Calculated properties

crystal, symmetry, case, theory, remark, result
monoclinic HfO2, P21/c, "Nb on Hf's site next to a vacancy of O, charge 0, spin 1/2, on the O site with 4 Hf at a mean 2.20 Å, about C1 symmetry, nucleus: Hf with 6 O at 2.02 to 2.26 Å, 3.33 Å from the atom with the most spin", r2SCAN on HSE06 geometries, hardly checked against measurements for such a metal; the isotropic part lacks core polarization, ¹⁷⁷Hf isotropic hyperfine parameter a_iso -13.3 MHz; ¹⁷⁷Hf anisotropic hyperfine parameter b (A∥ = a + 2b) -1.21 MHz
amorphous SiO₂ surface model (OH coverage = 4.1 nm⁻²), -, "band of the O-H stretch of hydrogen-bonded OH bonded to Si (the lower in wavenumber of 2 such; one mode per cell) at the reacting site before the step (O)2Hf(NEtMe)2* + H2O → (O)2Hf(NEtMe)(OH)* + HNEtMe (earlier: Hf(NEtMe)4 binds at O-H and loses NEtMe as HNEtMe, then the grafted group loses NEtMe as HNEtMe to another O-H), simulation cell of 1.5 nm²", rev-vdW-DF2, "not checked against measurements; one small patch, and a learned potential made the glass", "integrated IR absorption intensity per cell, polarised along the surface normal 0.7 km/mol"